When Ir2Pd3 (space group R-3m) is calculated with DFT (r2SCAN), the EFG tensor eigenvalue V_zz for Ir is 4.84 ×10²¹ V/m², the iridium electric field gradient (EFG) asymmetry parameter is 0.00, the Ir NQCC (absolute value) is 95.4 MHz and the max. NQR freq. (Ir) is 47.7 MHz.

When HfZrIr (space group Pnma) is calculated with DFT (r2SCAN), the EFG tensor eigenvalue V_zz for Ir is 18.3 ×10²¹ V/m², the iridium electric field gradient (EFG) asymmetry parameter is 0.05, the Ir NQCC (absolute value) is 362 MHz and the max. NQR freq. (Ir) is 181 MHz.

We ran DFT (r2SCAN) on KAu(SO4)2 (space group P-1) and found that its EFG tensor eigenvalue V_zz for Au is 6.29 ×10²¹ V/m² and its gold electric field gradient (EFG) asymmetry parameter is 0.40.

We ran DFT (r2SCAN) on Sr3PtSn2 (space group Pnma) and found that its EFG tensor eigenvalue V_zz for Pt is 30.0 ×10²¹ V/m² and its platinum electric field gradient (EFG) asymmetry parameter is 0.43.

We ran DFT (r2SCAN) on Sr3IrZn (space group Pmmn) and found that its EFG tensor eigenvalue V_zz for Ir is 11.1 ×10²¹ V/m², its iridium electric field gradient (EFG) asymmetry parameter is 0.07, its Ir NQCC (absolute value) is 219 MHz and its max. NQR freq. (Ir) is 110 MHz.

We ran DFT (r2SCAN) on Gd3Mg3PtGe2 (space group P-62m) and found that its EFG tensor eigenvalue V_zz for Pt is 10.6 ×10²¹ V/m² and its platinum electric field gradient (EFG) asymmetry parameter is 0.17.

We ran DFT (r2SCAN) on Sr5Sn2As (space group I4/mcm) and found that its EFG tensor eigenvalue V_zz for Sn is 20.4 ×10²¹ V/m², its tin electric field gradient (EFG) asymmetry parameter is 0.39, its EFG tensor eigenvalue V_zz for As is 1.14 ×10²¹ V/m², its arsenic electric field gradient (EFG) asymmetry parameter is 0.00, its As NQCC (absolute value) is 8.57 MHz and its max. NQR freq. (As) is 4.28 MHz.

When Ba2Pt2Zn (space group Fdd2) is calculated with DFT (r2SCAN), the EFG tensor eigenvalue V_zz for Pt is -29.0 ×10²¹ V/m² and the platinum electric field gradient (EFG) asymmetry parameter is 0.72.

We ran DFT (r2SCAN) on LaPt4Sn12 (space group Im-3) and found that its EFG tensor eigenvalue V_zz for Pt is 6.70 ×10²¹ V/m² and its platinum electric field gradient (EFG) asymmetry parameter is 0.00.

We ran DFT (r2SCAN) on CsIrPoO6 (space group Imma) and found that its EFG tensor eigenvalue V_zz for Ir is -6.91 ×10²¹ V/m² and its iridium electric field gradient (EFG) asymmetry parameter is 0.71.

We ran DFT (r2SCAN) on PtAu2Zn6 (space group Fmmm) and found that its EFG tensor eigenvalue V_zz for Pt is -12.2 ×10²¹ V/m², its platinum electric field gradient (EFG) asymmetry parameter is 0.01, its EFG tensor eigenvalue V_zz for Au is -14.9 ×10²¹ V/m², its gold electric field gradient (EFG) asymmetry parameter is 0.14, its Au NQCC (absolute value) is 197 MHz and its max. NQR freq. (Au) is 98.7 MHz.

We ran DFT (r2SCAN) on Pu2Os3Si (space group R-3m) and found that its EFG tensor eigenvalue V_zz for Os is -22.9 ×10²¹ V/m², its osmium electric field gradient (EFG) asymmetry parameter is 0.70, its Os NQCC (absolute value) is 477 MHz and its max. NQR freq. (Os) is 258 MHz.

When Ac4AuS7 (space group C2/m) is calculated with r2SCAN+rVV10, the EFG tensor eigenvalue V_zz for Au is 31.7 ×10²¹ V/m², the gold electric field gradient (EFG) asymmetry parameter is 0.88, the Au NQCC (absolute value) is 419 MHz and the max. NQR freq. (Au) is 235 MHz.

We ran DFT (r2SCAN) on MnRh4Ir (space group Cmmm) and found that its EFG tensor eigenvalue V_zz for Ir is -6.32 ×10²¹ V/m² and its iridium electric field gradient (EFG) asymmetry parameter is 0.22.

We ran DFT (r2SCAN) on NiPt3B (space group R-3m) and found that its EFG tensor eigenvalue V_zz for Pt is -10.5 ×10²¹ V/m² and its platinum electric field gradient (EFG) asymmetry parameter is 0.10.

We ran DFT (r2SCAN) on Mg3Ir2PtIn3 (space group P-62m) and found that its EFG tensor eigenvalue V_zz for Ir is 7.71 ×10²¹ V/m² and its iridium electric field gradient (EFG) asymmetry parameter is 0.00.